r²SCAN predicts that the 197Au Mössbauer spectrum of BaLaAu2Sn2 in P-3m1 has a ΔE$_{Q}$(Au) of 3.50 mm/s, a gold electric field gradient (V$_{zz}$) of 33.0 ×10²¹ V/m² and an EFG asymmetry parameter η at the Au site of 0.00.

r²SCAN gives the 197Au Mössbauer parameters of Mg$_{8}$Cu$_{2}$Au in C2/m a ΔE$_{Q}$(Au) of -0.91 mm/s, a gold electric field gradient (V$_{zz}$) of -7.70 ×10²¹ V/m² and an EFG asymmetry parameter η at the Au site of 0.85.

r²SCAN gives the 193Ir Mössbauer parameters of Y$_{2}$NiIr in P2$_{1}$/m a ΔE$_{Q}$(Ir) of 2.40 mm/s, an iridium electric field gradient (V$_{zz}$) of 15.1 ×10²¹ V/m² and an EFG asymmetry parameter η at the Ir site of 0.47.

r²SCAN gives the 193Ir Mössbauer parameters of Sc$_{3}$HfIr$_{4}$ in I4/mmm a ΔE$_{Q}$(Ir) of -0.98 mm/s, an iridium electric field gradient (V$_{zz}$) of -6.28 ×10²¹ V/m² and an EFG asymmetry parameter η at the Ir site of 0.21.

r²SCAN predicts that the 193Ir Mössbauer parameters of Sr$_{3}$Ir$_{2}$Ga$_{2}$ in Pbcm has a ΔE$_{Q}$(Ir) of -4.42 mm/s, an iridium electric field gradient (V$_{zz}$) of -25.6 ×10²¹ V/m² and an EFG asymmetry parameter η at the Ir site of 0.87.

r²SCAN+rVV10 gives the 197Au Mössbauer parameters of K$_{4}$AuOCl in Cmcm a ΔE$_{Q}$(Au) of 0.07 mm/s, a gold electric field gradient (V$_{zz}$) of 0.59 ×10²¹ V/m² and an EFG asymmetry parameter η at the Au site of 0.61.

r²SCAN predicts that the 197Au Mössbauer parameters of Zr$_{12}$AuAl$_{3}$ in P4/mmm has a ΔE$_{Q}$(Au) of 0.14 mm/s.

r²SCAN predicts that the 193Ir Mössbauer parameters of YIr$_{4}$Ge$_{6}$ in I$\bar{4}$2m has a ΔE$_{Q}$(Ir) of 1.51 mm/s, an iridium electric field gradient (V$_{zz}$) of 8.46 ×10²¹ V/m² and an EFG asymmetry parameter η at the Ir site of 1.

r²SCAN predicts that the 193Ir Mössbauer parameters of ScCoIrAl in F$\bar{4}$3m has a ΔE$_{Q}$(Ir) of 0.50 mm/s, an iridium electric field gradient (V$_{zz}$) of 3.26 ×10²¹ V/m² and an EFG asymmetry parameter η at the Ir site of 0.00.

r²SCAN+rVV10 predicts that the 197Au Mössbauer parameters of Ba$_{3}$Au$_{2}$Zn$_{2}$Sb$_{4}$ in P$\bar{3}$m1 has a ΔE$_{Q}$(Au) of 4.76 mm/s, a gold electric field gradient (V$_{zz}$) of 44.9 ×10²¹ V/m² and an EFG asymmetry parameter η at the Au site of 0.00.

r²SCAN gives the 193Ir Mössbauer spectrum of La2IrAu3Al4 in P-4m2 a ΔE$_{Q}$(Ir) of -1.34 mm/s, an iridium electric field gradient (V$_{zz}$) of -8.68 ×10²¹ V/m² and an EFG asymmetry parameter η at the Ir site of 0.00.

r²SCAN+rVV10 predicts that the 197Au Mössbauer spectrum of Au2PuBr6 in C2/c has a ΔE$_{Q}$(Au) of -3.24 mm/s, a gold electric field gradient (V$_{zz}$) of -29.9 ×10²¹ V/m² and an EFG asymmetry parameter η at the Au site of 0.38.